| formula | space group | system | theory | result |
|---|---|---|---|---|
| COSe | R3m | - | rVV10 | elastic tensor component C13 2.37 GPa; elastic tensor component C33 42.83 GPa; elastic tensor component C44 3.07 GPa; Poisson's ratio (Hill) 0.273 |
| Cr₂OSBr₂ | Pmmn, orthorhombic | at a pressure of 1 GPa | mBEEF | magnetic moment 1.00 μB/atom |
| Ba₄Ir₄Ga₂SiGe | I4mm, tetragonal | using the Ca₄Ir₄Ga₂SiGe cell parameters | hybrid DFT (HSE06) | theoretical band gap 0.00 eV |
| MgAg₂Sn | P4/mmm, tetragonal | - | hybrid DFT (HSE06) | volume per atom 19.6 Å³ per atom |
| TiOsFeAl | F-43m, cubic | - | WC | magnetic moment 0.22 μB/atom |
| CaBr₂ (calcium bromide) | R-3m, rhombohedral | using the SrBr₂ cell parameters | r2SCAN+rVV10 | electron effective mass 0.39 m0 |
| MgAg₂Zn | P4/mmm, tetragonal | using the MgAg₂Sn cell parameters | hybrid DFT (HSE06) | density of electronic states g(E) within roughly 0.2 eV on either side of the Fermi level 0.251 states/eV per atom |
| SnPb4Se5 | R-3m | +2.4% uniaxial strain along [1-100] | DFT (r2SCAN) | mean transverse strain ε_trans -0.719 % |